The (11-20) surface plane of rhombohedral Mo4C3 in R3m (4.5 Å slab) was studied in r²SCAN, where its mean nearest-neighbour (NN) spacing equals 2.006 Å, its film thickness measured between the outermost atomic centers equals 3.335 Å and its minimum distance between any two atoms equals 1.957 Å.
Within r²SCAN, cubic SnZnCa in F-43m is found to have a unit cell dimension a of 6.662 Å.
Within HSE06, neutral antisite tungsten on the selenium sublattice (W_{Se}) (site 6 of 6) in a sheet of WZrPdSe6 (27 atoms per supercell) is found to have a density of states within about 0.4 eV of the Fermi energy of 0.151 states/eV per atom.
The (11-20) surface plane of hexagonal ordered Ta1.5Nb0.5CN in P-6m2 (4.5 Å slab) was studied in r²SCAN, where its mean nearest-neighbour (NN) spacing equals 2.093 Å, its film thickness measured between the outermost atomic centers equals 2.857 Å and its minimum distance between any two atoms equals 2.046 Å.
HfTi2SiO8 in Cmmm was studied in r²SCAN, where its photon energy at which the absorption coefficient reaches 10 μm⁻¹ equals 3.375 eV, its reflectance at 589 nm equals 18.05 %, its index of refraction n for 589 nm light equals 2.478, its imaginary refractive index (589 nm) equals 0.000, its index of refraction n for 193 nm light equals 2.475 and its imaginary refractive index (193 nm) equals 0.978.
Within r²SCAN, the (10-10) surface of CaY2Cu6 in P6/mmm (12.5 Å film) is found to have a work function Φ of 3.7 eV.
Indium on the tin site (In_{Sn}) in tetragonal Sn2La2Sr in P4/mbm (1 of 12 replaced) was studied in r²SCAN, where its unit cell dimension a equals 9.148 Å, its unit-cell parameter c equals 4.139 Å, its mean distance between the dopant and its 8 nearest neighbours equals 3.444 Å and its volumetric strain based on volume per atom equals 0.130 %.
The (10-11) surface plane of trigonal IrRu2O6 in P-3m1 (11.2 Å slab) was studied in HSE06 (remark: doubtful), where its calculated band gap E_g equals 0.3 eV.
monoclinic InSc2YN4 in C2/m was studied in LDA, where its m_h* (harmonic average over directions) equals 0.564 m_0.
Within r2SCAN+D3(BJ), orthorhombic TiAl4GeO10 in Amm2 is found to have a calculated maximum gap around the Fermi energy of 3.748 eV and a calculated highest occupied to lowest unoccupied eigenvalue gap of 3.748 eV.
Within HSE06, tetragonal Bi5Ba8Te in I-4 is found to have a density of states within about 0.4 eV of the Fermi energy of 0.612 states/eV per atom.
Selenium on the iodine site (Se_{I}) (site 2 of 2) in a sheet of Bi2STeI2 (1 of 12 replaced) was studied in HSE06, where its calculated maximum gap around the Fermi energy equals 2.064 eV and its calculated highest occupied to lowest unoccupied eigenvalue gap equals 0.000 eV.
Within PBEsol, iron on the molybdenum site (Fe_{Mo}) in tetragonal Mo2NbTi in P4/mmm (1 of 16 replaced) is found to have a substitution energy of -0.3 eV.
Within PBEsol+D3, rhombohedral MgSe2 in R-3m is found to have a calculated highest occupied to lowest unoccupied eigenvalue gap of 0.000 eV.
Within r2SCAN+D3(BJ)-ATM, a neutral aluminum vacancy defect (Vac_{Al}) in orthorhombic ordered Sc0.25Ga0.5Al0.25N in Amm2 (32-atom supercell, elemental reference states) is found to have a ΔE_f of 9.1 eV.
Within r²SCAN, the (10-10) surface of MoCr2 in P63/mmc (12.4 Å film) is found to have a density of states within about 0.2 eV of the Fermi energy of 1.163 states/eV per atom.
Zirconium on the scandium site (Zr_{Sc}) in tetragonal CoSc2Mg in P4/mmm (1 of 16 replaced) was studied in HSE06 (remark: doubtful: it includes the strain energy of another functional's geometry), where its substitution energy equals 0.3 eV.
A neutral zirconium vacancy defect (Vac_{Zr}) in vacancy-ordered double perovskite ZrRb2Cl6 (36 atoms per supercell) was studied in DD-r2SCANH, where its calculated maximum gap around the Fermi energy equals 2.759 eV, its net μ_spin per cell equals 4 μB and its largest atomic spin magnetic moment equals 0.518 μB.
Ru substituting for Ir (site 2 of 2) in V3MnIr4 in Cmmm (1 in 16) was studied in PBEsol, where its substitution energy equals 0.6 eV.
Within PET-OMat-S (machine-learned potential), Co4Pt5Cu in Cm is found to have an E_f of 0.0 eV per atom.
Within MACE-MPA-0 (machine-learned potential), a neutral oxygen vacancy defect (Vac_{O}) in hexagonal AlYCO in P63mc (32-atom supercell, elemental reference states) is found to have a ΔE_f of 6.3 eV.
Magnesium on the iridium site (Mg_{Ir}) in A15 IrTi3 (1 of 8 replaced) was studied in r2SCAN+SOC, where its substitution energy equals 3.4 eV.
Within HSE06, a neutral Ga interstitial in SrAuZn2Ga in I4mm (25-atom cell, from the pure elements) (remark: doubtful: it includes the strain energy of another functional's geometry) is found to have a ΔE_f of 1.4 eV.
The (110) surface plane of cubic Li2O in Fm-3m (4.9 Å slab) was studied in vdW-DF3-opt1 (remark: doubtful: it includes the strain energy of another functional's geometry), where its surface energy γ equals 1.2 J/m^2.
The (001) surface of Sn4OF6 in P212121 (8.0 Å film) was studied in HSE06, where its electron affinity χ equals 1.8 eV.
orthorhombic ordered Hf2TiSi1.5Ge0.5 in Amm2 was studied in PET-OMat-S (machine-learned potential), where its G_H equals 84.36 GPa, its VRH Young's modulus equals 211.5 GPa, its maximum phonon frequency at Γ (simulation cell) equals 416.9 cm⁻¹, its ΔH_mix relative to Hf2TiSi2 (P4/mbm) and Hf2TiGe2 (P4/mbm) equals 1.181 meV per atom, its Poisson's ratio (Voigt–Reuss–Hill average) equals 0.254 and its longitudinal wave velocity of the polycrystalline aggregate equals 5.273 km/s.
Within PBEsol, the (10-10) surface plane of hexagonal InAuSc in P63/mmc (4.1 Å slab) is found to have a surface energy γ of 1.4 J/m^2.
Zinc on the cobalt site (Zn_{Co}) in orthorhombic CoAsO4 in Pnc2 (1 of 4 replaced) was studied in HSE06, where its calculated maximum gap around the Fermi energy equals 2.146 eV, its calculated highest occupied to lowest unoccupied eigenvalue gap equals 0.335 eV, its net μ_spin per cell equals 1 μB and its largest atomic spin magnetic moment equals 0.229 μB.
Within PET-OMat-S (machine-learned potential), tungsten on the rhenium site (W_{Re}) (site 2 of 3) in monoclinic Re6Cs4Se13 in C2/c (1 of 12 replaced) is found to have a substitution energy of -0.3 eV.
Within r²SCAN, a neutral Cu vacancy in RuPt2CuAl2 in P-4m2 (24-atom cell) is found to have an average outward breathing displacement of the defect's nearest neighbours of -0.022 Å and a maximum host-atom displacement of 0.111 Å.
Neutral antisite ruthenium on the strontium sublattice (Ru_{Sr}) in rhombohedral RuScSr2O6 in R-3 (30-atom supercell, elemental reference states) was studied in PBEsol (remark: not the ground state), where its ΔE_f equals 7.0 eV.
A nanosheet of trigonal Li2H6PtO6 in P-3 (2-layer-thick film) was studied in HSE06+D3, where its calculated direct band gap equals 4.834 eV.